DFT results

* vacuum-separated HfO2 (110) slab containing 8 cation planes and constructed from the non-centrosymmetric orthorhombic structure (space group Pca2_1), c as the polar axis, uptake of 1 HCl per surface in a 36 Å² cell: r²SCAN+rVV10 (remark: not checked against measurements) surface stress along the cell's 5.04 Å edge (positive if tensile) -1.71 N/m, surface stress perpendicular to the cell's 5.04 Å edge (positive if tensile) 0.67 N/m, magnitude of the shear surface stress along the cell's 5.04 Å edge 0.01 N/m
* vacuum-separated Hf0.5Zr0.5O2 (100) slab containing 6 cation planes and constructed from the non-centrosymmetric orthorhombic structure (space group Pca2_1), peroxo species formed by adding 2 O to each surface of a 26 Å² cell, c-axis polarization, Hf and Zr occupying alternate cation planes: r²SCAN+rVV10 (remark: not checked against measurements) surface stress along the cell's 5.04 Å edge (positive if tensile) -1.41 N/m, surface stress perpendicular to the cell's 5.04 Å edge (positive if tensile) -1.66 N/m, magnitude of the shear surface stress along the cell's 5.04 Å edge 2.75 N/m